Computed values

adsorbed Cu cluster of size n = 3 on Al(111), adsorption only, no surface reaction | r2SCAN+rVV10 (remark: this method missed its lab check) | energy of the heaped or upright form less the flat-lying form 1.32 eV
thermal ALD of Ru on Ru(0001) from Ru(C6H6)(tmm), then HI, then H2, doses: 10 Pa for 2 s then 100 Pa for 10 s then 100 Pa for 10 s, with 5 s purges, tmm: trimethylenemethane | a mean-field microkinetic model on r2SCAN+rVV10//rev-vdW-DF2 (worse than guessing on published processes) (remark: this model missed its lab check; the model has no sink for the precursor's carbon, so any that stays limits growth; no growth of Ru, with solid C favoured; that may be false, as this functional puts deposition too far uphill; not yet steady) | net growth per cycle of ruthenium at a deposition temperature of 100 °C 0.0056 atoms/nm²
SiF4 on unpassivated NiAl(110), associative (non-dissociative) adsorption at 1.08 nm⁻² | r2SCAN+rVV10 (remark: partly dissociated, with a bond stretched by over 18%) | total Bader charge summed over the adsorbate atoms, net of nuclear charge -1.04 e | Φ(with adsorbate) − Φ(without adsorbate) 0.72 eV
SiO2 on Si(110), Si dangling bond (backed by three Si, a centre of the Pb family) near the interface, 0.9 Å into the Si from interface 2 | TASK (remark: one site in one model; the same calculation in HSE06 failed its lab check) | effective U for charge state 0 1.07 eV